First-principles data

We ran r2SCAN meta-GGA on rhombohedral Ba2 Pt1 (space group R-3m) and found that its lowest principal value of ρ_e-ph at room temperature from the r2SCAN functional is 20.99 μΩ-cm, its ρ_max/ρ_min over crystal directions in r2SCAN is 1.14, its r2SCAN electron-phonon resistivity at 77 K in the Ziman approximation is 5.05 μΩ-cm, its phonon-limited temperature coefficient of resistivity α (r2SCAN, 300 K) is 0.339 % per K, its τ_Drude (300 K, r2SCAN) is 33.1 fs and its r2SCAN plasma frequency is 2.60 eV.

We ran r2SCAN meta-GGA on the (10-13) surface of LaPd5 (space group P6/mmm) and found that its electron work function is 4.2 eV.

We ran r2SCAN, of the electrons alone, at long wavelengths on orthorhombic B1 Ga3 N4 (space group Pmn21) and found that its refractive index anisotropy (Δn) is 0.030 and its refractive index is 2.312.

We ran r2SCAN meta-GGA on MgZn2O3 (space group Imm2) and found that its ε_s is 8.

When a (110)-oriented orthorhombic Ni3 Si2 Y1 surface (space group Imma) (spin polarization neglected) is calculated with r2SCAN meta-GGA, the electron work function is 4.2 eV.

When tetragonal Nd1 Rb1 Te4 (space group P4/nbm) is calculated with r2SCAN meta-GGA, the r2SCAN-BTE κ_l ∥ a at room temperature is 1.41 W m⁻¹ K⁻¹, the lattice thermal cond. κ_latt ∥ b (T = 300 K, r2SCAN, Boltzmann eq.) is 1.41 W m⁻¹ K⁻¹, the lattice thermal conductivity κ_L in the c direction at room temperature from the phonon BTE with the r2SCAN functional is 0.48 W m⁻¹ K⁻¹, the thermal-conductivity-weighted median phonon mean free path at room temperature from r2SCAN BTE calculations is 18.1 nm, the average lattice thermal conductivity κ_L at room temperature without isotope scattering (Boltzmann transport equation, r2SCAN) is 1.11 W m⁻¹ K⁻¹ and the τ_4ph⁻¹/τ_tot⁻¹ for heat-carrying modes (r2SCAN-BTE, T = 300 K) is 7.7 %.

We ran Boltzmann equation in r2SCAN+rVV10, with Sc's mass set to 114.8 on orthorhombic Bi1 S3 Sc1 (space group Pnma) (temperature: 300, mass of: Sc, mass: 114.8) and found that its κ_l,avg (300 K, BTE, r2SCAN, mass of one element modified) is 2.24 W m⁻¹ K⁻¹, its largest eigenvalue of κ_lat (r2SCAN, phonon BTE, T = 300 K, one element's mass altered) is 4.06 W m⁻¹ K⁻¹, its minimum over directions of the lattice thermal conductivity κ_l at room temperature from r2SCAN Boltzmann transport with mass substitution on one element is 1.15 W m⁻¹ K⁻¹, its ratio of maximum to minimum directional lattice thermal conductivity at room temperature from the Boltzmann transport equation with r2SCAN and an altered atomic mass for one element is 3.53, its direction-averaged κ_L at room temperature without isotope scattering (r2SCAN phonon BTE, modified atomic mass for one element) is 2.25 W m⁻¹ K⁻¹ and its average frequency-normalised phonon broadening at room temperature from Boltzmann transport in r2SCAN with a modified mass for one element is 2.34 %.

When the (100) surface of BeCdGe2Sb4 (space group I-4) is calculated with r2SCAN meta-GGA, the γ_surf is 0.7 J/m2.